Task: estimate the LAK result for In substituting for Mg in CaMgGa2 in Fm-3m (1 in 8) (remark: doubtful: it includes the strain energy of another functional's geometry).
Answer: ΔE_sub 0.36 eV

Task: estimate the DFT-PBEsol result for an antimony substitutional on manganese (Sb_{Mn}) in L21 Co₂MnGa (1 out of 8).
Answer: ΔE_sub 0.94 eV

Q: What does r2SCAN+D4 give for a chlorine substitutional on tellurium (Cl_{Te}) in zinc-blende MgTe (1 out of 16)?
A: The ΔE_sub is 0.94 eV.

Q: What does DFT-PBEsol give for a lanthanum substitutional on calcium (La_{Ca}) in ordered Ba₀.₇₅Ca₀.₂₅ in C2/m (1 out of 8)?
A: The ΔE_sub is 0.48 eV.

Task: estimate the DFT-r2SCAN result for an indium substitutional on gallium (In_{Ga}) (12-fold site) in LaRhGa₅ in P4/mmm (1 out of 20).
Answer: ΔE_sub 0.02 eV

Task: estimate the TM result for a barium substitutional on rubidium (Ba_{Rb}) in Rb₂VF₄ in I4/mmm (1 out of 8) (remark: doubtful: it includes the strain energy of another functional's geometry).
Answer: ΔE_sub -2.28 eV

Task: estimate the r2SCAN+D3(BJ) result for an iodine substitutional on selenium (I_{Se}) in 1T-HfSe₂ in P-3m1 (1 out of 18).
Answer: ΔE_sub 0.61 eV

Task: estimate the DFT-r2SCAN result for a manganese substitutional on nickel (Mn_{Ni}) (8-fold site) in Y₂Ni₃TiGe₄ in P-4m2 (1 out of 12) (remark: doubtful).
Answer: ΔE_sub 1.05 eV

Q: What does DFT-r2SCAN give for a sulfur substitutional on selenium (S_{Se}) in Zr₃Zn₄Se in I4/mcm (1 out of 4)?
A: The ΔE_sub is -0.77 eV.

Task: estimate the r2SCAN+SOC result for Cu substituting for Mg (site 1 of 2) in Mg3HfZr12 in P4/mmm (1 in 6) (remark: doubtful: it includes the strain energy of another functional's geometry).
Answer: ΔE_sub 0.30 eV

Task: estimate the DFT-r2SCAN result for a tin substitutional on phosphorus (Sn_{P}) in LaCrP₂O₈ in P-3 (1 out of 6) (remark: doubtful).
Answer: ΔE_sub 6.63 eV

Task: estimate the DFT-HSE06 result for Au substituting for Cu in TaCo4Cu in F-43m (1 in 4) (remark: doubtful: it includes the strain energy of another functional's geometry).
Answer: ΔE_sub -0.78 eV

Q: What does rMS-RPBEl give for In substituting for Ga in TiRhPdGa in I-4m2 (1 in 8) (remark: doubtful: it includes the strain energy of another functional's geometry)?
A: The ΔE_sub is 0.82 eV.

Task: estimate the PET-OMat-S (machine-learned potential) result for a gallium substitutional on germanium (Ga_{Ge}) (next to 4 Ir and 5 Ni) in IrNi₃Ge₂ in Pmc2₁ (1 out of 8).
Answer: ΔE_sub -0.20 eV

Task: estimate the mBEEF result for a barium substitutional on tantalum (Ba_{Ta}) in TaB₂ in P-3m1 (1 out of 18) (remark: doubtful: it includes the strain energy of another functional's geometry).
Answer: ΔE_sub 7.27 eV

Task: estimate the DFT-r2SCAN result for an iodine substitutional on sulfur (I_{S}) (site 2 of 2) in Sc₆Ge₂PS₃ in P-1 (1 out of 9).
Answer: ΔE_sub 2.93 eV

Q: What does DFT-PBEsol give for a scandium substitutional on molybdenum (Sc_{Mo}) in ZrMo₂VS₈ in Imm2 (1 out of 4) (remark: doubtful: it includes the strain energy of another functional's geometry)?
A: The ΔE_sub is 0.22 eV.

Q: What does PET-OMat-S+D3(BJ) (machine-learned potential) give for K substituting for Sc (site 1 of 2) in Y3ScO6 in R-3 (1 in 4)?
A: The ΔE_sub is 10.45 eV.

Q: What does DFT (LDA) give for Br substituting for Se in ScAuSnS2Se in Cmcm (1 in 6) (remark: doubtful: it includes the strain energy of another functional's geometry)?
A: The ΔE_sub is -0.48 eV.

Q: What does DFT-HSE06 give for a bismuth substitutional on tellurium (Bi_{Te}) in a sheet of Ga₂S₂Te (1 out of 12) (remark: doubtful: it includes the strain energy of another functional's geometry)?
A: The ΔE_sub is 0.09 eV.

Q: What does DFT-r2SCAN give for a cobalt substitutional on calcium (Co_{Ca}) in Ca₂Al₂O₅ in Ima2 (1 out of 8)?
A: The ΔE_sub is 5.26 eV.

Task: estimate the MACE-MPA-0 (machine-learned potential) result for a zinc substitutional on arsenic (Zn_{As}) (9-fold site) in CaRh₆As₄ in P-6m2 (1 out of 12).
Answer: ΔE_sub 0.88 eV

Task: estimate the rVV10 result for a selenium substitutional on chlorine (Se_{Cl}) (2-fold site) in NbCl₃I in C2/m (1 out of 18) (remark: doubtful).
Answer: ΔE_sub 1.67 eV

Task: estimate the PET-OMat-S (machine-learned potential) result for a rhodium substitutional on cobalt (Rh_{Co}) in YCo₂AlC in Cmcm (1 out of 12).
Answer: ΔE_sub -0.54 eV